hybrid DFT (HSE06) run on Sn on Ga's site with added H near the interface of amorphous Al2O3 on β-Ga2O3(-201), β-Ga2O3, 0.5 Å from interface 1 (remark: one site in one model; shallow levels aren't counted; includes a wider rearrangement of the stack) finished: stable charge with the Fermi level at the VBM of β-Ga2O3 = 2 e, stable charge with the Fermi level at the CBM of β-Ga2O3 = 0.00 e
HISS run on O vacancy near the amorphous SiO2/β-Ga2O3(-201) interface, 6.1 Å from interface 1 on the β-Ga2O3 side, 4-fold Ga-coordinated site (remark: one site in one model; shallow levels aren't counted) finished: stable charge with the Fermi level at the VBM of β-Ga2O3 = 2 e, stable charge with the Fermi level at the CBM of β-Ga2O3 = 0.00 e